GaN in P63mc, Sc on Ga's site at the I1 stacking fault on (0001), charge 0 by r2SCAN => Bader charge of Sc at the site nearest the fault plane 1.90 e, distance between scandium and its closest atom, for Sc on the site nearest the fault plane 2.054 Å, net atomic charge of Sc from Bader analysis, far from the fault 1.90 e, Sc nearest-neighbour distance far from the fault plane 2.055 Å, relaxation volume far from the fault 5.7 Å3
single Sc atom on suspended single-layer 1T-ZrS2 with one V_S in the top face, as adsorbed, bottom-side approach by r²SCAN+rVV10 => electrons lost by Sc according to Bader charge analysis 1.61 e, shortest Sc-S distance 2.38 Å, shortest Sc-Zr distance 3.38 Å